Simulation summary

Calculations on trigonal SnSiO4 (space group P312, no. 149) with rigid-ion Morse (force field) yield an average volume per atom of 20.2 Å^3/atom.
With r2SCAN+D3(BJ), we obtain for Mg3Sn2ZnO6 (space group P4mm) (at 3 GPa) an average volume per atom of 14.2 Å^3/atom.
With r2SCAN, we obtain for trigonal CsInMo2O8 (space group P-3m1, no. 164) an average volume per atom of 20.2 Å^3/atom.
With HSE06+D3, we obtain for orthorhombic carbon diselenide (space group Cmce, no. 64) an average volume per atom of 32.9 Å^3/atom.